Simulation summary

When a parallel bilayer of PtSe2 on HfS2 midway between AbC AbC and AbC BcA stacking (stacking listed bottom to top, anions in uppercase, layers strained to a common in-plane lattice constant) is calculated with HSE06-D3(BJ) on r²SCAN+rVV10 geometries (remark: not checked against measurements), the electrostatic potential step Δφ across the slab (vacuum above minus below) is -22.8 mV.

We ran HSE06-D3(BJ) on r²SCAN+rVV10 geometries on a 5-layer stack of BN in Ab Ba Ac Cb Bc stacking (site order: bottom to top, uppercase = anion) (remark: not checked against measurements) and found that its electrostatic potential step Δφ across the slab (vacuum above minus below) is 236.5 mV and its out-of-plane dipole moment per unit area P_2D (positive upward) is 2.094 pC/m.

We ran rev-vdW-DF2 on a bilayer of α-In2Se3-type Ga2S3 (fourfold side down) midway between AbBcA BaAcB and AbBcA CbBaC stacking (site order: bottom to top, uppercase = anion) (remark: not checked against measurements) and found that its electrostatic potential step Δφ across the slab (vacuum above minus below) is -2756.3 mV.

When an antiparallel bilayer of SnS2 on GaSe midway between AbbA BaC and AbbA CbA stacking (stacking listed bottom to top, anions in uppercase, layers strained to a common in-plane lattice constant) is calculated with HSE06-D3(BJ) on r²SCAN+rVV10 geometries (remark: not checked against measurements), the electrostatic potential step Δφ across the slab (vacuum above minus below) is -30.5 mV.